How well do first-principles methods describe UO2F2 (R-3m)?

Formation energy. Experiment gives -1648.1 kJ/mol, or -3.4163 eV/atom (formation enthalpy, 298.15 K) and -399 kcal/mol, or -3.46 eV/atom (formation enthalpy, 298 K). Calculations give -3.48 eV/atom with r²SCAN+D4, -3.468 eV/atom with r²SCAN+rVV10, -3.454 eV/atom with r²SCAN+D3(BJ), -3.386 eV/atom with rVV10, -3.422 eV/atom with HSE06+D3, -3.473 eV/atom with DFT-r2SCAN, -3.411 eV/atom with DFT (LDA) and -3.187 eV/atom with SevenNet-l3i5+D3(BJ) (machine-learned potential).

Lattice constant a. Measurements give 4.206 Å (UO2F2 type), 4.21 Å, 4.201 Å and 4.192 Å (UO2F2 type). Calculations give 4.259 Å with rVV10 and 4.213 Å with r²SCAN+D3(BJ).